We ran transition-state theory on optB88-vdW//r²SCAN+rVV10 on the reaction [C11H19O2]* + HfCp(NMe2)3 → NMe2* + [C11H19O2]Hf(C5H5)(NMe2)2* (HfCp(NMe2)3 = (cyclopentadienyl)tris(dimethylamido)hafnium) at a full inhibitor layer of 2,2,6,6-tetramethyl-3,5-heptanedione (enol) (bound by Hthd → C11H19O2* + ½ H2; 1.3 per nm²) on bare Cu(111) (1.48 nm² cell, gas at 10 Pa) (remark: not checked against measurements; a product has no bond to the surface, and might desorb; from a constrained structure, not a true saddle; the top may be a constrained point on the way into the layer; with estimated vibrations) and found that its log10 of the net rate per site in s⁻¹, ignoring competing reactions (150 °C) is -7.3, its log10 of the net rate per site in s⁻¹, ignoring competing reactions (250 °C) is -6.4 and its log10 of the net rate per site in s⁻¹, ignoring competing reactions (350 °C) is -5.7.